[PBEsol+DMFT] Sr2La2CuAgO8 in Amm2: largest lasting moment of a d shell in the paramagnet = 0.004 μB, largest instantaneous moment of a d shell = 0.412 μB
[PBEsol+DMFT] OTi6 in P-31c: largest lasting moment of a d shell in the paramagnet = 0.097 μB, largest instantaneous moment of a d shell = 1.651 μB, mass enhancement of the quasiparticles = 1.240
[PBEsol+DMFT] Mn2SbZn5 in I4mm (remark: not the ground state): largest lasting moment of a d shell in the paramagnet = 3.304 μB, largest instantaneous moment of a d shell = 3.465 μB
[PBEsol+DMFT] AsNiV2 in P21/m: largest lasting moment of a d shell in the paramagnet = 0.350 μB, largest instantaneous moment of a d shell = 1.936 μB, mass enhancement of the quasiparticles = 1.396
[PBEsol+DMFT] Co6MoRh in P4/mmm: largest lasting moment of a d shell in the paramagnet = 0.629 μB, largest instantaneous moment of a d shell = 1.759 μB, mass enhancement of the quasiparticles = 1.701
[PBEsol+DMFT] IrLiSnTi in F-43m: largest lasting moment of a d shell in the paramagnet = 0.039 μB, largest instantaneous moment of a d shell = 1.605 μB
[PBEsol+DMFT] Ir4Ni3 in I4/mmm: largest lasting moment of a d shell in the paramagnet = 0.188 μB, largest instantaneous moment of a d shell = 1.054 μB, mass enhancement of the quasiparticles = 1.344
[PBEsol+DMFT] S2Se4TiW2 in P3m1: largest lasting moment of a d shell in the paramagnet = 0.096 μB, largest instantaneous moment of a d shell = 1.464 μB, mass enhancement of the quasiparticles = 1.074
[PBEsol+DMFT] CuPtCo2O4 in P2/c, at 6 GPa: largest lasting moment of a d shell in the paramagnet = 0.011 μB, largest instantaneous moment of a d shell = 1.042 μB, mass enhancement of the quasiparticles = 1.030
[PBEsol+DMFT] CrPb in P213 (remark: not the ground state): largest lasting moment of a d shell in the paramagnet = 4.183 μB, largest instantaneous moment of a d shell = 4.294 μB
[PBEsol+DMFT] Cl6KMnNa in P312: largest lasting moment of a d shell in the paramagnet = 3.244 μB, largest instantaneous moment of a d shell = 3.451 μB
[PBEsol+DMFT] AlCo2Nb in Fm-3m, keeping the NbIr2Al lattice: largest lasting moment of a d shell in the paramagnet = 0.797 μB, largest instantaneous moment of a d shell = 1.737 μB, mass enhancement of the quasiparticles = 2.766
[PBEsol+DMFT] Fe2Mg4Rh8ScZr in I4/mmm: largest lasting moment of a d shell in the paramagnet = 2.984 μB, largest instantaneous moment of a d shell = 3.114 μB
[PBEsol+DMFT] Ag2Co2Ir3 in Cm: largest lasting moment of a d shell in the paramagnet = 0.968 μB, largest instantaneous moment of a d shell = 1.677 μB, mass enhancement of the quasiparticles = 1.819
[PBEsol+DMFT] C2P2Ti3V in P-3m1, uniaxially strained by +1.2% along [0001]: largest lasting moment of a d shell in the paramagnet = 0.155 μB, largest instantaneous moment of a d shell = 1.786 μB, mass enhancement of the quasiparticles = 1.128
[PBEsol+DMFT] inverse trirutile O6V2W, uniaxially strained by -0.75% along [100]: largest lasting moment of a d shell in the paramagnet = 1.908 μB, largest instantaneous moment of a d shell = 2.152 μB
[PBEsol+DMFT] Ge3Ru2 in R-3c, -0.5% (10-10) biaxial strain: largest lasting moment of a d shell in the paramagnet = 0.000 μB, largest instantaneous moment of a d shell = 1.417 μB
[PBEsol+DMFT] Co4FeMn3 in Im-3m: largest lasting moment of a d shell in the paramagnet = 3.186 μB, largest instantaneous moment of a d shell = 3.431 μB
[PBEsol+DMFT] Hf4Ni2PdPtSi4 in Pm: largest lasting moment of a d shell in the paramagnet = 0.027 μB, largest instantaneous moment of a d shell = 1.022 μB
[PBEsol+DMFT] MoAs2 (molybdenum diarsenide) in C2/m: largest lasting moment of a d shell in the paramagnet = 0.087 μB, largest instantaneous moment of a d shell = 1.748 μB, mass enhancement of the quasiparticles = 1.083
[PBEsol+DMFT] BiNi9O3Sb2 in P-3m1, applied [0001]–[1-100] shear of +3.6%: largest lasting moment of a d shell in the paramagnet = 0.366 μB, largest instantaneous moment of a d shell = 1.043 μB, mass enhancement of the quasiparticles = 2.556
[PBEsol+DMFT] FeN2Pd in I-42d: largest lasting moment of a d shell in the paramagnet = 0.323 μB, largest instantaneous moment of a d shell = 1.899 μB, mass enhancement of the quasiparticles = 1.266
[PBEsol+DMFT] YMn2PbSi in I4mm (remark: not the ground state): largest lasting moment of a d shell in the paramagnet = 2.421 μB, largest instantaneous moment of a d shell = 2.904 μB
[PBEsol+DMFT] As2Fe3O8 in P-1, +1% (001) biaxial strain: largest lasting moment of a d shell in the paramagnet = 3.872 μB, largest instantaneous moment of a d shell = 3.890 μB